Formula	Symmetry	Theory	Result
tetragonal B₂Ru₂Si	I4/mmm	r²SCAN	ruthenium electric field gradient (Vzz) -2.97 ×10²¹ V/m²; asymmetry parameter of the electric field gradient at Ru 0.00; absolute value of the nuclear quadrupole coupling constant of ruthenium 33.0 MHz; position of the highest-frequency peak in the ruthenium NQR spectrum 9.91 MHz; silicon electric field gradient (Vzz) -1.79 ×10²¹ V/m²; asymmetry parameter of the electric field gradient at Si 0.00
rhombohedral Mg₄Pd₃Rh	R3̄m	r²SCAN	rhodium electric field gradient (Vzz) -0.11 ×10²¹ V/m²; asymmetry parameter of the electric field gradient at Rh 0.00